DFT results

O vacancy with added 2 F near the interface of nitrided SiO2 on the polar faces of 4H-SiC, depth 0.6 Å in the nitrided amorphous SiO2 from interface 2 with the C-face (000-1) 4H-SiC by HSE06 hybrid DFT (remark: one site in one model; its rebonding leaves an atom further out short of a bond; its depth differs with its charge) → net spin polarization N↑ − N↓ in charge state -1 1 μB, Hirshfeld spin on the main spin-bearing atom, C, q = -1 0.60 μB
V_O near the Al2O3/In0.5Ga0.5As(001) interface (As-terminated In0.5Ga0.5As), 3.6 Å into the amorphous Al2O3 from interface 2, the lower As-terminated (001) face of In0.5Ga0.5As against Al2O3, at a site bonded to 3 Al by HSE06 hybrid DFT (remark: one site in one model) → net spin polarization N↑ − N↓ in charge state +1 1 μB, shortest Al-Al distance across the vacancy in charge state +1 3.13 Å, Hirshfeld spin on the main spin-bearing atom, Al, q = +1 0.35 μB
a Si vacancy with added 3 H near the interface of Si3N4 on Si(001), 1.2 Å into the Si from interface 1 by HSE06 hybrid DFT (remark: one site in one model) → net spin polarization N↑ − N↓ in charge state -1 0.00 μB
Se-substitutional As in freestanding ML GaSe by HSE06 hybrid DFT (remark: such sites, shapes and spins missed their lab check) → spin magnetic moment per supercell, charge state +1 0.0 μB, As–Ga bond length to the nearest neighbor (q = +1) 2.40 Å, As Bader charge, charge state +1 -0.52 e, spin magnetic moment per supercell, charge state 0 1 μB, As–Ga bond length to the nearest neighbor (q = 0) 2.42 Å, As Bader charge, charge state 0 -0.59 e
O-vacancy defect near the interface between HfSiO4 and Si(001), 7.4 Å deep in amorphous HfSiO4, measured from interface 2, the lower (001) face of Si, at a site with 1 Hf and 1 Si nearest neighbours by HSE06 hybrid DFT (remark: one site in one model) → net spin polarization N↑ − N↓ in charge state 0 0.00 μB, d_min(Si-Hf) across the vacancy, q = 0 2.95 Å
iron interstitial (Fe_i) in the vicinity of the Si(001)–SiO2 interface (structural model 2), 1.5 Å on the Si side of interface 1, coordinated by 4 O at charge +2 and by 6 Si at charge -2 by HSE06 hybrid DFT (remark: one site in one model; the defect moves or rebonds away from this site; a charge may be bound only by the small cell) → net spin polarization N↑ − N↓ in charge state +1 3 μB, shortest bond distance from the Fe atom, to a neighbouring O, charge state +1 2.021 Å, IAO charge of the Fe atom, charge state +1 0.83 e, Hirshfeld spin on the main spin-bearing atom, Fe, q = +1 3.05 μB
gallium vacancy near the heterointerface of pseudomorphic In0.5Ga0.5As grown on InP(001), distance from interface 1 into In0.5Ga0.5As = 8.1 Å, 4 bonds to As by HSE06 hybrid DFT (remark: one site in one model) → net spin polarization N↑ − N↓ in charge state -3 0.00 μB, shortest As-As distance across the vacancy in charge state -3 3.52 Å
interstitial O near the interface of SiO2 on Si0.5Ge0.5(001) strained to Si, 1.7 Å into the Si0.5Ge0.5 from interface 1, 2 Si neighbours at charge 0, 3 Si at charge -2 by HSE06 hybrid DFT (remark: one site in one model; its depth differs with its charge) → net spin polarization N↑ − N↓ in charge state -1 1 μB, shortest bond distance from the O atom, to a neighbouring Si, charge state -1 1.679 Å, IAO charge of the O atom, charge state -1 -0.96 e, Hirshfeld spin on the main spin-bearing atom, Ge, q = -1 0.25 μB